Computed values

Calculations on NaCaYF6 [P3] with r2SCAN yield an average volume per atom of 12.1 Å³/atom.
With PBEsol, we obtain for Al5N2As3 [I-4m2] a direction-averaged hole mass mh (harmonic mean) of 0.402 m_0, a GH of 55.70 GPa, a Hill Young's modulus EH of 142.3 GPa, an elastic stiffness constant C11 of 191.2 GPa and an elastic stiffness constant C12 of 69.35 GPa.